Ta<sub>5</sub>Si<sub>3</sub>(101)/Cs<sub>2</sub>PtC<sub>2</sub>(10-10) was studied in r²SCAN+rVV10 with HSE06 band edges (remark: this method failed a lab check: a barrier's change between two metals on one substrate), where its n-type Schottky barrier height equals 0.03 eV and its p-type Schottky barrier height equals 1.48 eV.

Within r²SCAN with HSE06 band edges, NiSb<sub>2</sub> on top of SiGe(001) (remark: this method failed its lab check) is found to have an n-type Schottky barrier height of 0.78 eV and a p-type Schottky barrier height of 0.25 eV.

Co<sub>2</sub>MnSi(111)/InSe(0001) (P6<sub>3</sub>/mmc) was studied in r²SCAN+rVV10 with HSE06 band edges (remark: this method failed a lab check: a barrier's change between two metals on one substrate), where its n-type Schottky barrier height equals 0.77 eV and its p-type Schottky barrier height equals 0.35 eV.

P42/mnm MoO2(100) on P42/mnm FeF2(101) was studied in r²SCAN+rVV10 with HSE06 band edges (remark: this method failed a lab check: a barrier's change between two metals on one substrate), where its n-type Schottky barrier height equals 2.05 eV and its p-type Schottky barrier height equals 1.66 eV.

monolayer SnS2 on As(0001) was studied in r²SCAN+rVV10 with HSE06 band edges (remark: this method failed a lab check: a barrier's change between two contacts, against spectra), where its n-type Schottky barrier height equals 0.194 eV and its p-type Schottky barrier height equals 2.27 eV.

Within r²SCAN+rVV10 with HSE06 band edges, MoC(10-10)/LaScO<sub>3</sub>(001) (remark: this method failed a lab check: a barrier's change between two metals on one substrate) is found to have an n-type Schottky barrier height of 2.46 eV and a p-type Schottky barrier height of 3.38 eV.

TaAs<sub>2</sub>(100)/Sr<sub>2</sub>NI(0001) was studied in r²SCAN+rVV10 with HSE06 band edges (remark: this method failed a lab check: a barrier's change between two metals on one substrate), where its n-type Schottky barrier height equals 0.89 eV and its p-type Schottky barrier height equals 1.91 eV.

Within r²SCAN+rVV10 with HSE06 band edges, the Ti(0001)/β-gallia-type Al<sub>2</sub>O<sub>3</sub>(100) interface is found to have an n-type Schottky barrier height of 1.77 eV.

Within r²SCAN with hybrid band edges, the a-HfSiO<sub>4</sub>/Si<sub>3</sub>Ge interface (remark: a learned potential made the glass; this method failed its lab check) is found to have an electron injection barrier of 2.419 eV and a hole injection barrier of 4.226 eV.

Ru2Si on InP(110) was studied in r²SCAN with HSE06 band edges (remark: this method failed a lab check: a barrier's change between two contacts on one III–V crystal; this method failed a lab check: a barrier's change between two nitrides or other such compounds on Si or Ge), where its n-type Schottky barrier height equals 0.19 eV and its p-type Schottky barrier height equals 1.15 eV.

SrPd<sub>2</sub>(100)/SnO(001) was studied in r²SCAN+rVV10 with HSE06 band edges (remark: this method failed a lab check: a barrier's change between two metals on one substrate), where its n-type Schottky barrier height equals -0.27 eV and its p-type Schottky barrier height equals 0.51 eV.

Within r²SCAN with HSE06 band edges, Ag on top of InAlAs<sub>2</sub>(110) (remark: this method failed a lab check: a barrier's change between two contacts on one III–V crystal; this method failed a lab check: a barrier's change between two nitrides or other such compounds on Si or Ge) is found to have an n-type Schottky barrier height of 0.69 eV and a p-type Schottky barrier height of 0.67 eV.

C<sub>49</sub>-TiSi<sub>2</sub> on top of Si(001), with Y segregated at the interface was studied in r²SCAN with HSE06 band edges (remark: this method failed its lab check), where its n-type Schottky barrier height equals 0.49 eV and its p-type Schottky barrier height equals 0.63 eV.

Within r²SCAN+rVV10 with HSE06 band edges, TiRu(110)/SrAs(10-10) (remark: this method failed a lab check: a barrier's change between two metals on one substrate) is found to have an n-type Schottky barrier height of -0.06 eV and a p-type Schottky barrier height of 0.63 eV.

Within r²SCAN+rVV10 with HSE06 band edges, Nb(110)/IrP<sub>3</sub>(110) (remark: this method failed a lab check: a barrier's change between two metals on one substrate) is found to have an n-type Schottky barrier height of 1.02 eV and a p-type Schottky barrier height of -0.32 eV.

Within r²SCAN+rVV10 with HSE06 band edges, Ir(100)/hexagonal Si<sub>3</sub>N<sub>4</sub>(10-10) (remark: this method failed a lab check: a barrier's change between two metals on one substrate) is found to have an n-type Schottky barrier height of 3.89 eV and a p-type Schottky barrier height of 1.90 eV.